Computed values

crystal & space group & system & method & remark & result \\
\hline
baddeleyite-type hafnium oxide & - & Ir dopant on a Hf site (Ir$_{\mathrm{Hf}}$), total magnetization (μB): 0 for q = -1, 1 for q = -2 & DD-r2SCAN + one-dimensional multiphonon theory with HSE06 coupling & a lower electronic state was found; one charge is never the lowest (negative U); one vibration describes it poorly; such values missed their lab check badly, and real capture can be far faster & electron trapping cross-section at room temperature, direct multiphonon mechanism, trap charge -1 before capture 8.3e-16 cm² \\
α-quartz silica & - & vacancy-P pair (Va$_{\mathrm{Si}}$–P$_{\mathrm{Si}}$), charge -3, atom: Si with 5 O at 1.63 to 1.83 Å, 1.8 Å from the defect & r2SCAN ΔSCF & such values missed their lab check; the frozen core may make Si's shifts 10 to 20% too large & core-hole screening component of the silicon 2p XPS chemical shift vs. the defect-free crystal -0.21 eV \\
amorphous InGaZnO4 of low density (5.53 g/cm³) & - & Zn atom (neighbours O at 1.93, 2.02 and 2.06 Å; H at 1.82 Å; nearest metal Ga at 3.10 Å; 1.82 Å from the defect) at an O vacancy holding one H (charge +1; as H on metal; the missing O was bonded to 1 In, 1 Ga and 1 Zn; nearest metals Zn at 1.9 Å, In at 2.1 Å, Ga at 2.7 Å, Zn at 3.4 Å and Zn at 3.4 Å) & HSE06 ΔSCF on r2SCAN geometries & not checked against measurements; a learned potential made the glass; includes a lasting rearrangement of the glass; without the cell's charged background, about 0.2 eV higher per unit of positive charge & Zn 2p binding energy relative to the average for zinc in the defect-free film 0.76 eV \\
hexagonal Ru (ruthenium) & P6$_{3}$/mmc & ledge along [0001] on the (10$\bar{1}$0)-oriented surface, unreconstructed, monatomic height & PBEsol & not checked against measurements; fitted to a few narrow terraces & prefactor A of the repulsive energy per unit length A/w² between steps a distance w apart 254 meV Å \\
otherwise H-covered Si(001)-2×1 & - & reaction SiH3Cl(g) → SiH2Cl* + H* (dissociative adsorption) at the two atoms of one dimer (bare Si and bare Si), 2.36 nm² cell & transition-state theory on RPBE//r2SCAN+rVV10 & r2SCAN+rVV10 missed its lab check on barriers & lg(r/s⁻¹) per free surface site, gas → TS, 1 Torr, 400 °C 0.1; lg(r/s⁻¹) per free surface site, gas → TS, 1 Torr, 600 °C 0.5; lg(r/s⁻¹) per free surface site, gas → TS, 1 Torr, 800 °C 0.8; lg(r/s⁻¹) per free surface site, gas → TS, 1 Torr, 1000 °C 1.0 \\
cubic ZnTe (zinc telluride) & F$\bar{4}$3m & (111) ISF, with a periodicity of 49 Å & HSE06 on r2SCAN geometries & a shift away from the gap comes only from the repetition & computed band gap reduction 0.000 eV; ΔE$_{v}$ relative to the perfect crystal 0.008 eV; conduction band offset relative to the perfect crystal (positive upward) 0.007 eV \\
unsupported (101) nanosheet comprising 8 cationic layers of t-Hf$_{0.5}$Zr$_{0.5}$O$_{2}$ (P42/nmc) & - & indexed on a 3.6 × 3.6 × 5.2 Å cell, Hf and Zr in alternate planes, in-plane lattice relaxed, with areas as cut, bare & r2SCAN+rVV10 & not checked against measurements & γ$_{surf}$ (mean of both faces) 1.40 J/m2; energy measured from that of the bulk P21/c monoclinic structure 341.0 meV per cation; bulk energy of the parent phase with respect to monoclinic P21/c bulk 94.9 meV per cation; unsigned vacuum potential jump ΔV$_{vac}$ between opposite faces 0.25 eV \\
α-silicon nitride & - & Fe dopant on a Si site (Fe$_{\mathrm{Si}}$), substitutional on Wyckoff letter c (multiplicity 6), nitrogen coordination number 4, mean neighbour distance 1.74 Å & r2SCAN with HSE06 band edges & this method missed its lab check & q$_{min}$ (lowest stable charge state) -2 e \\